At the harmonic transition-state theory on optB88-vdW//rev-vdW-DF2 level, the reaction Ni(iPr-dad)2* → Ni(CH3CH(CH3)NCHCHNC(CH3)CH3)(iPr-dad)* + H* on Ni/Si-terminated NiSi(111) precovered with 2.6 Si per nm² (1.54 nm² cell, iPr-dad: 1,4-diisopropyl-1,4-diazabutadiene) (remark: the same calculation in rev-vdW-DF2 missed its lab check on clean surfaces' barriers; DFT didn't follow the whole path; may be too fast, as any rise to the separated fragments isn't counted) shows a log10(kf/s⁻¹) at 200 °C of 8.2, a log10(kf/s⁻¹) at 300 °C of 9.0, a log10(kf/s⁻¹) at 400 °C of 9.6 and a log10 of the reactive sticking coefficient at 300 °C of 0.0.
According to harmonic transition-state theory on rev-vdW-DF2, the reaction Ir(MeCp)* + O* → Ir(cyclo[C(CH2)CHCHCHCH])* + OH* on Ir(100) (remark: this method missed its lab check on barriers; an adsorbate's ring lies on the surface, and has nearly left its metal) has a log10 kb (s⁻¹ per site, unit coverages) at 300 °C of 0.7.